Computed values

Task: estimate the r2SCAN meta-GGA result for Sc5In in Cmmm.
Answer: mean Bader charge (In) -2.38 e

Task: estimate the r²SCAN+rVV10 result for LaSb3 in C2/m, monoclinic.
Answer: mean Bader charge (La) 1.51 e and mean Bader charge (Sb) -0.50 e

Q: What does r2SCAN meta-GGA give for Cs2LiCuF6 in P-3m1?
A: The mean Bader charge (Cs) is 0.94 e, the mean Bader charge (Li) is 0.91 e, the mean Bader charge (Cu) is 1.70 e and the mean Bader charge (F) is -0.75 e.

Q: What does r2SCAN meta-GGA give for LaPt3Sn in I4mm, tetragonal?
A: The mean Bader charge (La) is 1.67 e, the mean Bader charge (Pt) is -0.77 e and the mean Bader charge (Sn) is 0.63 e.

Task: estimate the r²SCAN+rVV10 result for Mg2P2Se6 in R-3, rhombohedral.
Answer: mean Bader charge (Mg) 1.67 e, mean Bader charge (P) 0.42 e and mean Bader charge (Se) -0.70 e

Task: estimate the r²SCAN+rVV10 result for chromium thiophosphate in C2/m, monoclinic.
Answer: mean Bader charge (Cr) 1.39 e, mean Bader charge (P) 1.10 e and mean Bader charge (S) -0.62 e

Task: estimate the r²SCAN+rVV10 result for RbSH in R3m.
Answer: mean Bader charge (Rb) 0.82 e, mean Bader charge (H) -0.13 e and mean Bader charge (S) -0.69 e

Task: estimate the r2SCAN meta-GGA result for LiTlP2O7 in P21.
Answer: mean Bader charge (Li) 0.92 e, mean Bader charge (Tl) 1.84 e, mean Bader charge (P) 3.88 e and mean Bader charge (O) -1.50 e

Q: What does r²SCAN+rVV10 give for C3H2O4 in P41212, tetragonal?
A: The mean Bader charge (C) is 1.47 e, the mean Bader charge (H) is 0.14 e and the mean Bader charge (O) is -1.17 e.

Task: estimate the r²SCAN+rVV10 result for Hf2Te3 in P-1, triclinic.
Answer: mean Bader charge (Hf) 1.57 e and mean Bader charge (Te) -1.05 e

Task: estimate the r2SCAN meta-GGA result for Nb4NiGe in P4/mcc, tetragonal.
Answer: mean Bader charge (Nb) 0.61 e, mean Bader charge (Ni) -1.28 e and mean Bader charge (Ge) -1.16 e

Q: What does r2SCAN meta-GGA give for Ag2Se2O7 in C2/m, monoclinic?
A: The mean Bader charge (Ag) is 0.82 e, the mean Bader charge (Se) is 2.90 e and the mean Bader charge (O) is -1.06 e.

Q: What does r²SCAN+U give for MnCrV4O12 in P1, triclinic?
A: The mean Bader charge (Mn) is 1.65 e, the mean Bader charge (Cr) is 1.95 e, the mean Bader charge (V) is 2.28 e and the mean Bader charge (O) is -1.06 e.

Task: estimate the r2SCAN meta-GGA result for Cu3In3Ta2S8 in C2, monoclinic.
Answer: mean Bader charge (Cu) 0.48 e, mean Bader charge (In) 0.72 e, mean Bader charge (Ta) 1.96 e and mean Bader charge (S) -0.94 e

Task: estimate the r2SCAN meta-GGA result for LaNi5Ga2 in Immm, orthorhombic.
Answer: mean Bader charge (La) 1.46 e, mean Bader charge (Ni) -0.31 e and mean Bader charge (Ga) 0.05 e

Q: What does r²SCAN+rVV10 give for C18H10Cl8CuF4N2S2 in P-1?
A: The mean Bader charge (N) is -1.31 e, the mean Bader charge (H) is 0.12 e, the mean Bader charge (Cu) is 1.02 e, the mean Bader charge (C) is 0.28 e, the mean Bader charge (S) is 0.23 e and the mean Bader charge (Cl) is -0.30 e.

Task: estimate the r²SCAN+rVV10 result for C7H2AgI3O2 in P21/c.
Answer: mean Bader charge (Ag) 0.61 e, mean Bader charge (H) 0.09 e, mean Bader charge (C) 0.17 e, mean Bader charge (O) -1.23 e and mean Bader charge (I) 0.17 e

Task: estimate the r2SCAN meta-GGA result for Ti2Bi3Sb in Fmm2, orthorhombic.
Answer: mean Bader charge (Ti) 1.04 e, mean Bader charge (Bi) -0.46 e and mean Bader charge (Sb) -0.71 e

Q: What does r²SCAN+rVV10 give for Ba2HgBi2 in Cmc21, orthorhombic?
A: The mean Bader charge (Ba) is 1.28 e, the mean Bader charge (Hg) is -0.39 e and the mean Bader charge (Bi) is -1.08 e.

Q: What does r2SCAN meta-GGA give for Zr3Ti2Ni3 in P63/mcm?
A: The mean Bader charge (Zr) is 1.13 e, the mean Bader charge (Ti) is 1.03 e and the mean Bader charge (Ni) is -1.82 e.

Task: estimate the r2SCAN meta-GGA result for Sr2Rh4GeAs3 in P-4m2, tetragonal.
Answer: mean Bader charge (Sr) 1.39 e, mean Bader charge (Rh) -0.51 e, mean Bader charge (Ge) 0.17 e and mean Bader charge (As) -0.31 e

Q: What does r2SCAN meta-GGA give for Ag3Au3In2 in Pmmm, orthorhombic?
A: The mean Bader charge (Ag) is 0.04 e, the mean Bader charge (Au) is -0.51 e and the mean Bader charge (In) is 0.71 e.

Q: What does r2SCAN meta-GGA give for CoNb4C2S4 in P2/m?
A: The mean Bader charge (Co) is 0.79 e, the mean Bader charge (Nb) is 1.74 e, the mean Bader charge (C) is -1.90 e and the mean Bader charge (S) is -0.99 e.

Q: What does r²SCAN+U give for Pb2CeMnO6 in C2/m, monoclinic?
A: The mean Bader charge (Pb) is 1.38 e, the mean Bader charge (Ce) is 2.34 e, the mean Bader charge (Mn) is 2.03 e and the mean Bader charge (O) is -1.19 e.